DFT results

* monoclinic Ti<sub>4</sub>CN<sub>3</sub> (110) (P2/c), slab thickness = 7.6 Å: DFT (PBEsol) WF 2.92 eV
* hexagonal TaZn<sub>3</sub> (10-11) (P6<sub>3</sub>/mmc), slab thickness = 9.4 Å: DFT (PBEsol) WF 4.39 eV
* hexagonal YPt<sub>2</sub>Al (10-10) (P6<sub>3</sub>/mmc), slab thickness = 3.7 Å: DFT (PBEsol) WF 3.58 eV
* tetragonal Nb<sub>2</sub>WSi<sub>2</sub> (100) (P4/mbm), slab thickness = 13.1 Å: WC WF 4.18 eV
* rhombohedral SnSi<sub>3</sub>CGe<sub>3</sub> (11-20) (R3m), slab thickness = 5.7 Å: DFT (PBEsol) WF 4.90 eV
* tetragonal Hf<sub>2</sub>ZrCo<sub>3</sub> (110) (P4/mmm), slab thickness = 6.6 Å: hybrid DFT (HSE06) (remark: doubtful) WF 4.00 eV
* BaY2Ag3, (110) film, about 8 Å thick (on the ordered crystal's own axes): DFT (r2SCAN) WF 2.79 eV
* hexagonal Sc<sub>2</sub>As (10-10) (P-62m), slab thickness = 6.3 Å: MS-PBEl WF 3.37 eV
* tetragonal Cs<sub>2</sub>CuMnCl<sub>6</sub> (100) (I4/mmm), slab thickness = 10.8 Å: DFT (r2SCAN) WF 5.75 eV
* tetragonal TaPd (110) (P4/nmm), slab thickness = 7.0 Å: hybrid DFT (HSE06) WF 4.48 eV
* monoclinic Nb<sub>8</sub>V<sub>2</sub>Mo (110) (C2/m), slab thickness = 8.7 Å: DFT (PBEsol) WF 3.97 eV
* trigonal Cu<sub>4</sub>Al (10-10) (P-3m1), slab thickness = 9.1 Å: hybrid DFT (HSE06) WF 4.39 eV